{"compound": "a-SiO2 slab with a trimethylsilyloxy surface density of 2.1/nm² and a surface OH density of 2.1/nm²", "system": "etch step (*O)3Si(OSi(CH3)3) + HF(g) + HF(g) → (*O)2SiF(OSi(CH3)3) + *OH + HF(g) (HF breaking the Si-O back bond, with a second HF as the proton's relay), at the Si that starts bonded to O at 1.60, O at 1.60, O at 1.66 and O at 1.66 Å, whose 1.66 Å bond breaks, 1.45 nm² cell", "method": "r2SCAN+rVV10", "remark": "one patch of a glass that a learned potential made; one site of one small amorphous model; the reference surface relaxed to a lower form", "Si-F distance at the transition state (a bond that the reaction forms) [Å]": 1.97, "F-H distance at the transition state (a bond that the reaction forms) [Å]": 1.14, "O-H distance at the transition state (a bond that the reaction forms) [Å]": 1.11, "F-H distance at the transition state (a bond that the reaction breaks, shorter of two) [Å]": 1.14, "F-H distance at the transition state (a bond that the reaction breaks, longer of two) [Å]": 1.26, "Si-O distance at the transition state (a bond that the reaction breaks) [Å]": 1.81}